Relaxed structures from a DFT study of one Fe atom on free-standing monolayer 1H-WS2 with O in place of one S of the upper face

They can include metastable forms and reference structures, such as a clean host or a free molecule. Learned potentials proposed many of the starting structures, and made any amorphous part.

A slab (FeOS53W27), relaxed in r2SCAN+rVV10:
82
Lattice="14.2655 8.2362 0 -14.2655 8.2362 0 0 0 17" pbc="T T F"
Fe 1.605 0.943 6.371
S 14.152 8.188 7.185
S 1.584 2.859 7.337
S -11.012 8.201 7.338
S -1.624 2.753 7.428
S 11.065 8.259 7.447
S -1.593 13.715 7.448
S 1.559 13.714 7.428
S 4.76 2.765 7.464
S -6.351 5.5 7.497
S -3.19 5.503 7.491
S -0.024 5.519 7.472
S 3.169 5.513 7.485
S 6.332 5.508 7.495
S 9.494 5.497 7.48
S -7.922 8.249 7.486
S -4.764 8.246 7.505
S -1.602 8.248 7.5
S 1.573 8.246 7.497
S 4.744 8.248 7.504
S 7.911 8.248 7.495
S -6.344 10.99 7.496
S -3.181 10.988 7.495
S -0.017 10.977 7.486
S 3.156 10.983 7.49
S 6.328 10.985 7.499
S 9.484 10.994 7.485
S 4.755 13.717 7.471
W -1.546 0.902 8.948
W 1.51 0.888 8.902
W -0.005 14.709 8.948
W -3.181 3.655 9.034
W -0.034 3.653 8.997
W 3.169 3.658 9.024
W 6.331 3.671 9.048
W -7.947 6.418 9.047
W 1.571 6.405 9.047
W 11.1 6.425 9.014
W -9.529 9.177 9.024
W 9.51 9.163 9.044
W -1.589 11.915 9.045
W 1.561 11.915 9.034
W 3.134 14.64 8.997
W -6.355 3.67 9.06
W -4.768 6.412 9.064
W -1.6 6.41 9.054
W 4.743 6.415 9.062
W 7.922 6.419 9.056
W -6.353 9.161 9.062
W -3.181 9.164 9.067
W -0.013 9.159 9.061
W 3.155 9.162 9.064
W 6.332 9.16 9.067
W -4.76 11.912 9.056
W 4.738 11.906 9.053
O -0.001 0.018 9.985
S 1.538 2.668 10.515
S -11.2 8.257 10.515
S -4.754 2.749 10.612
S -1.565 2.688 10.558
S 4.73 2.747 10.597
S -9.556 5.518 10.595
S -6.364 5.504 10.621
S -3.175 5.477 10.615
S -0.013 5.461 10.595
S 3.148 5.474 10.609
S 6.334 5.498 10.619
S 9.529 5.518 10.605
S -4.769 8.245 10.629
S -1.595 8.238 10.625
S 1.57 8.233 10.621
S 4.741 8.244 10.628
S 7.934 8.247 10.621
S -7.966 8.25 10.609
S 11.161 8.253 10.568
S -6.352 10.998 10.62
S -3.17 11.009 10.622
S -0.01 11.006 10.612
S 3.141 11.009 10.615
S 6.323 10.996 10.625
S -1.551 13.801 10.568
S 1.531 13.798 10.558
